ThCr2Si2-type BaPd2As2 in I4/mmm
functional: r²SCAN
formation energy: -0.83 eV/atom